Calculated properties

When the (11-21)[1-100] symmetric tilt grain boundary in hcp Ti (pulled along its normal at 0 K with the lateral lattice held, 36-site bicrystal 5.1 Å across at its narrowest with boundaries 13 Å apart, 450 eV cutoff, strain counted from the clean bicrystal's length, tension positive) is calculated with PBEsol (remark: a lower structure of the boundary may exist; the cell's two boundaries interact), the normal stress at 0% elongation is 0.0 GPa, the normal stress at 3% elongation is 4.6 GPa, the normal stress at 6% elongation is 8.3 GPa, the normal stress at 9% elongation is 11.1 GPa, the normal stress at 12% elongation is 13.3 GPa and the normal stress at 15% elongation is 15.1 GPa.

When the fcc Cu Σ5(310)[001] symmetric tilt grain boundary with substitutional Pb (0.20 nm² of GB area per Pb atom, stretched perpendicular to the GB plane at 0 K, in-plane lattice parameters fixed, bicrystal of 40 sites, 3.6 Å minimum width, GBs 12 Å apart, strain measured from the undoped bicrystal length, tension taken as positive) is calculated with RPBE (remark: not fully relaxed), the normal stress at 24% elongation is 5.9 GPa and the normal stress at 27% elongation is 5.9 GPa.

When defect-free bcc W (tension normal to (112) at 0 K, lateral lattice fixed, no shear, smallest cell so no slip is possible, tensile stress positive) is calculated with r2SCAN, the normal stress at 0% elongation is -0.2 GPa, the normal stress at 3% elongation is 13.9 GPa, the normal stress at 6% elongation is 25.0 GPa, the normal stress at 9% elongation is 33.7 GPa, the normal stress at 12% elongation is 39.4 GPa and the normal stress at 15% elongation is 43.2 GPa.

When the (112)[1-10] symmetric tilt grain boundary in C11b WSi2 (pulled along its normal at 0 K with the lateral lattice held, 42-site bicrystal 4.5 Å across at its narrowest with boundaries 14 Å apart, 450 eV cutoff, strain counted from the clean bicrystal's length, tension positive) is calculated with RPBE (remark: not fully relaxed), the normal stress at 12% elongation is 13.1 GPa.

We ran r2SCAN on fcc Ag (perfect crystal) (tension normal to (111) at 0 K, lateral lattice fixed, no shear, smallest cell so no slip is possible, tensile stress positive) and found that its normal stress at 0% elongation is -0.1 GPa, its normal stress at 3% elongation is 4.0 GPa, its normal stress at 6% elongation is 7.3 GPa, its normal stress at 9% elongation is 9.8 GPa, its normal stress at 12% elongation is 11.4 GPa and its normal stress at 15% elongation is 12.4 GPa.

We ran r2SCAN on Re substituting for Mo at the Σ5 (310)[001] symmetric tilt grain boundary in bcc Mo (0.31 nm² of GB area per Re atom, stretched perpendicular to the GB plane at 0 K, in-plane lattice parameters fixed, bicrystal of 52 sites, 5.2 Å minimum width, GBs 13 Å apart, strain measured from the undoped bicrystal length, tension taken as positive) (remark: not fully relaxed) and found that its normal stress at 18% elongation is 16.5 GPa.

When fcc Ir (perfect crystal) (tension normal to (210) at 0 K, lateral lattice fixed, no shear, smallest cell so no slip is possible, tensile stress positive) is calculated with RPBE, the normal stress at 18% elongation is 42.5 GPa, the normal stress at 18.75% elongation is 42.4 GPa, the normal stress at 19.5% elongation is 42.4 GPa, the normal stress at 21% elongation is 42.3 GPa, the normal stress at 24% elongation is 42.3 GPa and the normal stress at 27% elongation is 42.3 GPa.

We ran RPBE on the Σ9 (221) symmetric tilt boundary about [1-10] in fcc Al, with Pb on an Al site (0.48 nm² of GB area per Pb atom, stretched perpendicular to the GB plane at 0 K, in-plane lattice parameters fixed, bicrystal of 80 sites, 5.6 Å minimum width, GBs 14 Å apart, strain measured from the undoped bicrystal length, tension taken as positive) and found that its normal stress at 16.5% elongation is 4.3 GPa.